## W4Mo5(110) surface [No. 139], top layer WMo2, then W2Mo
DFT (r2SCAN) results
E_surf: 3.19 J/m2

## iodyl disulfate (S2I2O11) [No. 14], substitutional nitrogen on the oxygen site, 4e (0.25, 0.22, 0.81), μi from equilibrium with the host's decomposition phases
r2SCAN+rVV10 with HSE06 band edges results
formation energy in the +1 charge state with the Fermi level at the valence band maximum: 3.92 eV
formation energy in the 0 charge state with the Fermi level at the valence band maximum: 4.67 eV
formation energy in the -1 charge state with the Fermi level at the valence band maximum: 6.70 eV